Computed values

orthorhombic MnGaO$_{3}$ in No. 63 by r2SCAN+U and HSE06 -> static k value 13.6
low-cristobalite aluminum phosphate in No. 20, conduction electrons by HSE06 + spin-orbit coupling -> Seebeck coefficient α for a doping density of 1e+18/cm³ at room temperature -415 μV/K, Seebeck coefficient α for a doping density of 1e+19/cm³ at room temperature -224 μV/K, Seebeck coefficient α for a doping density of 1e+20/cm³ at room temperature -74 μV/K
Ca2Fe2O5 in Pnma by r2SCAN+U (remark: without LO-TO splitting) -> ω$_{max}$(Γ) 734 cm⁻¹
half-Heusler HfRhSb, hole transport by HSE06 + spin-orbit coupling -> Seebeck coefficient α for a doping density of 1e+18/cm³ at room temperature 524 μV/K, Seebeck coefficient α for a doping density of 1e+19/cm³ at room temperature 328 μV/K, Seebeck coefficient α for a doping density of 1e+20/cm³ at room temperature 154 μV/K, Seebeck coefficient α for a doping density of 1e+21/cm³ at room temperature 41 μV/K
monoclinic Ba$_{2}$CaCuCr$_{2}$F$_{14}$ in No. 15, at 300 K by r2SCAN+U -> lattice thermal conductivity 1.2 W/mK, lattice thermal conductivity without isotope scattering 1.2 W/mK, lattice thermal conductivity at a grain size of 100 nm 1.1 W/mK, lattice heat diffusivity 0.48 mm²/s, ρc_v 2.60 MJ/(m³ K), anharmonic linewidth/frequency (heat-capacity-weighted, %) 3.8
monoclinic Li$_{2}$NiO$_{3}$ in No. 12 by r2SCAN+U -> strongest infrared line wavenumber 571 cm⁻¹, integrated molar absorption coefficient of the strongest IR band 617 km/mol, total infrared absorption intensity 3585 km/mol, wavenumber of the highest-lying longitudinal polar phonon 697 cm⁻¹
monoclinic Ba$_{2}$ZnBiP in No. 11, hole transport by HSE06 + spin-orbit coupling -> Seebeck coefficient α for a doping density of 1e+18/cm³ at 600 K 438 μV/K, Seebeck coefficient α for a doping density of 1e+19/cm³ at 600 K 255 μV/K, Seebeck coefficient α for a doping density of 1e+20/cm³ at 600 K 110 μV/K
soddyite (U$_{2}$SiO$_{8}$·2H$_{2}$O), hole transport by r2SCAN + spin-orbit coupling -> Seebeck coefficient α for a doping density of 1e+18/cm³ at 600 K 670 μV/K, Seebeck coefficient α for a doping density of 1e+19/cm³ at 600 K 472 μV/K, Seebeck coefficient α for a doping density of 1e+20/cm³ at 600 K 277 μV/K, Seebeck coefficient α for a doping density of 1e+21/cm³ at 600 K 100 μV/K
orthorhombic YAsS in No. 62, hole transport by HSE06 + spin-orbit coupling -> Seebeck coefficient α for a doping density of 1e+18/cm³ at 600 K -64 μV/K, Seebeck coefficient α for a doping density of 1e+19/cm³ at 600 K 17 μV/K, Seebeck coefficient α for a doping density of 1e+20/cm³ at 600 K 48 μV/K
CaAl4O7 in C2/c by r2SCAN meta-GGA -> c$_{V}$(298 K) 0.768 J/g·K
La5AgSe8 in I-4 by r2SCAN meta-GGA -> Kurtz–Perry effective second-harmonic generation coefficient d$_{KP}$ 7.24 pm/V, largest nonlinear optical coefficient d with fundamental and second harmonic polarised in the same direction 9.90 pm/V, nonlinear optical Miller delta δ$_{M}$ 0.017 pm/V
HfRh3B in Pm-3m by r2SCAN meta-GGA -> mean on-site interatomic force constant (IFC) for Hf 106 N/m, mean on-site interatomic force constant (IFC) for Rh 183 N/m, mean on-site interatomic force constant (IFC) for B 242 N/m
monoclinic TlHPO$_{3}$ in No. 14, conduction electrons by HSE06 + spin-orbit coupling -> peak relaxation-time-normalized power factor at room temperature 13 ×10¹⁰ W/(m K² s), peak relaxation-time-normalized power factor at 600 K 29 ×10¹⁰ W/(m K² s), peak relaxation-time-normalized power factor at 900 K 45 ×10¹⁰ W/(m K² s)
hexagonal Rb$_{6}$HgSe$_{4}$ in No. 186 by r2SCAN and r2SCAN+rVV10 (remark: signs depend on the cell's orientation) -> electronic EO coefficient r$_{33}$^el -1.36 pm/V, electronic EO coefficient r$_{13}$^el 0.25 pm/V, electronic EO coefficient r$_{51}$^el 0.24 pm/V
tetragonal Pt$_{8}$In$_{2}$As in No. 123 by r2SCAN meta-GGA -> relative change in cell parameter a (%) for a relative volume change of 1% 0.33, percentage change in lattice constant c for a volume change of 1% 0.34
orthorhombic CsDyZnSe3 in Cmcm, 300 K by r2SCAN+rVV10 -> κ$_{ph}$ ∥ a 2.6 W/mK, lattice thermal conductivity κ$_{l}$ in the b direction 0.69 W/mK, lattice part of the thermal conductivity along c 1.4 W/mK